Calculated properties

| Compound | Space group | Case | Theory | Calculated band gap [eV] |
|---|---|---|---|---|
| Cu2InO4Sc | #10 | +1% (001) biaxial strain | mBJ | 1.44 |
| InBAl2As4 | Pm | - | r2SCANh | 1.33 |
| C5GeSi4 | #8 | - | HSE06@PBE | 2.32 |
| InLi | #221 | - | DFT-r2SCAN | 0.00 |